Calculated properties

| crystal | symmetry | case | method | remark | result |
|---|---|---|---|---|---|
| a free-standing (101) film of 8 cation layers cut from polar orthorhombic (Pca21) HfO2 | - | polar axis c, with 4 H2O taken up on each face per 36 Å² cell | r2SCAN+rVV10 | not checked against measurements; includes the effect of the field from its faces' net charge; it may have no barrier to the lower form; only metastable | excess stress per surface in the direction of the 5.01 Å cell edge (positive values tensile) -1.48 N/m; surface excess stress per side of the slab, at right angles to the 5.01 Å cell axis (negative if compressive) -0.97 N/m; excess shear stress abs(σ12) per slab surface (axis 1 along the 5.01 Å lattice vector) 0.73 N/m |
| wurtzite GaN(0001) thin film sandwiched between NiAl(110) electrodes under short-circuit conditions | - | 8 cation monolayers, CsCl-structured NiAl epitaxially strained to the film, atomically sharp interfaces, single domain, layers counted from the interface P points away from | r2SCAN+rVV10 | not checked against measurements | polar cation–anion off-centring along the film normal in cation layer 7 0.65 Å; polar cation–anion off-centring along the film normal in cation layer 8 0.70 Å |
| bare alpha-Al2O3(0001) | - | ligand transfer O* + MoF6 → O-MoF5* + F*, which hands F to a top Al atom (originally bonded to 3 O), 1.37 nm² surface cell | r2SCAN+rVV10 | not checked against measurements; other bonds change too | product energy with respect to the separated reactants -4.38 eV |
| gaseous OsMe3 | - | name: trimethylosmium | ωB97M-V without VV10//ωB97X-D3(BJ) | not checked against measurements | isotropic static electronic polarizability 12.9 Å3 |
| CH3N(C)CH2CH2N* → CH3NCH2CH2N* + C* on Al/Ni-terminated NiAl(110) | - | - | harmonic transition-state theory on r2SCAN+rVV10//rev-vdW-DF2 | the same calculation in rev-vdW-DF2 missed its lab check on barriers | lg(k_fwd/s⁻¹) at 200 °C 0.0; lg(k_fwd/s⁻¹) at 300 °C 2.2; lg(k_fwd/s⁻¹) at 400 °C 3.8; log10 of the reverse reaction rate per site in s⁻¹ at unit coverages and 300 °C 2.3 |
| adsorbate-free CoSi2(111) cut to expose an intact Si-Co-Si sandwich layer | - | surface Co atom (bonded to 7 Si, and to 2 C of the adsorbate; 0.6 Å below the adsorbate-free surface's top heavy atom) beside intact adsorbed C2H2, coverage = 0.91/nm2 | r2SCAN ΔSCF on r2SCAN+rVV10 geometries | its lab check passed, but had no case like this; its calibration, in a metal, may not carry over | Co 2p3/2 core-level binding energy relative to EF (calibrated against one experimental peak) 778.50 eV |
| the gas-phase reaction vtms → Si(CH2)(CH3)(CHCH2) + CH4 | - | vtms: vinyltrimethylsilane, SiC5H12 | transition-state theory on CCSD(T)//PBE0-D3(BJ) with Lindemann falloff | the same calculation in ωB97M-V missed its lab check on main-group rates | log10(k/s⁻¹) at 300 °C and 100 Pa N2 -20.6 |
| (101) surface of α-cristobalite SiO2 with 4.9 NH2 groups per nm² | - | band of the Si-N stretch of NH2 bonded to Hf and Si (mixed with the motion of the slab's own bonds; one mode per cell) at the reacting site after the step N-H* + Hf(NEtMe)4 → N-Hf(NEtMe)3* + HNEtMe, cell area 1.6 nm² | rev-vdW-DF2 | one of several forms of this termination; the product may have lower forms | mean bond distance of the stretching bonds 1.768 Å |
| amorphous InGaZnO4 | - | Zn atom (bonded to 5 O; 3.78 Å from the defect) at an O vacancy holding one H (charge +1; as H on metal; the missing O was bonded to 3 In and 1 Ga; nearest metals Ga at 1.9 Å, In at 2.2 Å, In at 2.4 Å, In at 2.6 Å and Ga at 3.6 Å) | DFT (r2SCAN) | such values missed their lab check; a learned potential made the glass; the sign means little, as η is near 1 | ⁶⁷Zn quadrupolar coupling constant C_Q -13.2 MHz; asymmetry parameter η of the electric field gradient tensor 0.90 |
| wz-GaN with a cation-site La concentration of 33.3% | - | (0001) film, biaxial strain ε = -3%, one Ga32La16N48 quasirandom cell, no domain walls | DFT (PBEsol) | not checked against measurements; functionals disagree widely | e33 -0.13 C/m2 |
| La doping on the Al site in an amorphous Al2O3 capacitor stack with Mo(110) electrodes on both sides | - | interface 1, 2.7 Å from the electrode's outer plane, site bound to 4 O, 8.9×10¹³ /cm² | DFT (PBEsol) | one site in one model | electron transfer to the electrode from the defect (QTAIM/Bader), number of electrons -0.03; atoms-in-molecules (AIM) net charge on the lanthanum atom 1.92 e |
| SiO2/Si(001) (model 3) | - | O atom (bonded to 2 Si at 1.62 to 1.64 Å with an angle of 132°; 3.4 Å from the defect's centre; 1.6 Å into the Si from the interface) at a Si dangling bond (backed by three Si, a model of the Pb1 centre) (charge 0; spin moment 1 μB; 1.1 Å into the Si from the interface) in a stack | HSE06 ΔSCF | atoms' shifts narrowly missed their lab check; one small model of the interface; the mean of any spin-split line; includes this model's interface dipole | O 1s BE shift (reference: mean peak position inside the amorphous SiO2, defect absent) -1.65 eV |
| (100) surface of HfF4 | - | ligand transfer F* + Hhfac → hfac* + HF, which hands hfac to a top Hf atom (originally bonded to 6 F), 1.52 nm² surface cell | r2SCAN+rVV10 | - | O-Hf separation at the saddle point (bond formed in the reaction) 2.21 Å; H-F separation at the saddle point (bond formed in the reaction) 1.30 Å; r(H-O) at the TS, bond broken 1.10 Å; r(F-Hf) at the TS, bond broken 2.09 Å; lower bound on the imaginary frequency of the transition state 495 cm⁻¹ |
| gaseous SiMe2(OtBu) | - | name: (tert-butoxo)dimethylsilicon | ωB97M-V//ωB97X-D3(BJ) | - | Si 3p contribution to the hole orbital after ionisation without geometry relaxation 52 %; Si 3s contribution to the hole orbital after ionisation without geometry relaxation 14 %; O 2p contribution to the hole orbital after ionisation without geometry relaxation 10 %; C 2p contribution to the hole orbital after ionisation without geometry relaxation 9 %; H 1s contribution to the hole orbital after ionisation without geometry relaxation 7 %; fraction of the orbital vacated by vertical ionization not spanned by the occupied free-atom shells 5 % |
| an interstitial O2 molecule in amorphous Ga-Zn oxide (Ga:Zn = 1:5) | - | at a site beside a void where it rests at charge 0 as a triplet O2 molecule, with O bonded to Zn at 2.40 Å, and O bonded to no metal | DD-PBE0 | a learned potential made the glass; not checked against measurements, and a related check on crystals missed; one site in one model | effective two-electron correlation energy (U_eff) 0.40 eV |
| Cl-terminated Si(100)-(2×1) (one Cl per dimer atom) | - | etch step (*Ge)(*Si)(*SiCl)SiCl + HCl(g) → (*Si)(*SiCl)SiCl2 + *GeH (HCl breaking the Si-Ge back bond; Ge in place of one of the site's Si neighbours), 1.18 nm² surface cell | HSE06-D3(BJ)//r2SCAN+rVV10 | its k-points omit Γ, so the gap may be too wide | calculated electronic band gap of the thin slab prior to the step, with surface states included 1.95 eV; position of the slab's highest filled level prior to reaction, with the vacuum level set to zero -6.48 eV; pre-reaction lowest unoccupied energy level of the slab with respect to vacuum -4.53 eV; calculated thin-slab band gap including surface states at the transition state 1.94 eV; calculated electronic gap of the thin slab model with surface-bound products, counting surface states 2.04 eV |
| clean W(110) | - | reaction SiMe2(nBu)(NMe2) → C8H20NSi* + H* (by C-H scission; SiMe2(nBu)(NMe2) = butyl(dimethylamino)dimethylsilane), 1.13 nm² slab cell, gas phase at 10 Pa | transition-state theory on optB88-vdW//r2SCAN+rVV10 | r2SCAN+rVV10 missed its lab check on sticking probabilities; crowded by its periodic images | Arrhenius activation energy of the reaction from the adsorbed state at 250 °C 0.30 eV; decadic logarithm of the rate coefficient in s⁻¹ for reaction out of the adsorbed state at 250 °C 9.4; log10 of the back-reaction rate constant in s⁻¹ at 250 °C 0.8; log10 of the reactive uptake coefficient at 250 °C 0.0 |
| Ti(CH3)Cl3/purge/AlI3/purge/H2/purge thermal ALD cycle for TiAl on γ-TiAl(110) (Al-terminated) | - | doses: 10 Pa for 2 s then 100 Pa for 10 s then 100 Pa for 10 s, with 5 s purges | a mean-field microkinetic model on rev-vdW-DF2 (worse than guessing on published processes) | this model missed its lab check; growth from the precursor alone may be false; the model has no sink for the precursor's carbon, so any that stays limits growth; saturation is unsure, as dense layers rebuild the surface; no growth of TiAl, with solid TiC favoured; that may be false, as this functional puts deposition too far uphill; the precursor alone deposits more if its residues can form a compound; not yet steady | net Al atom uptake per ALD cycle at 200 °C 0.00 atoms/nm²; net Ti atom uptake per ALD cycle at 200 °C 0.00 atoms/nm² |
| gas-phase reaction CH3CH2OH + cyclo[OSiH2OSiH2] → CH3CH2OSiH2OSiH2OH | - | second reactant: a molecular model of a siloxane ring of two Si; surface modeled: silica | CCSD(T)//ωB97X-D3(BJ) | not checked against measurements | ΔH‡(298 K) relative to separated reactants on the singlet surface 23.3 kJ/mol |
| BAs | F-43m | in shear on (111) along [11-2], other stresses relaxed | DFT (PBEsol) | - | true shear stress at a shear strain of 21% 15.4 GPa; true shear stress at a shear strain of 24.5% 16.4 GPa; true shear stress at a shear strain of 28% 17.1 GPa; true shear stress at a shear strain of 31.5% 17.6 GPa; true shear stress at a shear strain of 35% 18.0 GPa; true shear stress at a shear strain of 38.5% 18.3 GPa |
| gas-phase reaction SiHMe3 + NH3 → SiMe3(NH2) + H2 | - | - | ωB97M(2)//PBE0-D3(BJ) | not checked against measurements; the barrier from the reactants' complex may be much higher | ΔH‡ (298 K), one step, relative to separated reactants 180.2 kJ/mol |
| cyclo-CCCHCHCHCH adsorbed on Ru(0001) | - | - | rev-vdW-DF2 | this method missed its lab check | energy of formation from CH4(g) and H2(g) 5.86 eV |
| single Sb atom on bicrystalline freestanding monolayer h-BN, 21.8° tilt boundary, 5-7 ring structure with B-B bonds | - | adatom site after deposition from below | r2SCAN+rVV10 | this method missed its lab check | out-of-plane position relative to the sheet center plane -2.47 Å |
| gas-phase reaction CF3I → CF3 + I | - | - | r2SCAN-D4//PBE0-D3(BJ) | - | bond-breaking enthalpy at 298 K 209.2 kJ/mol |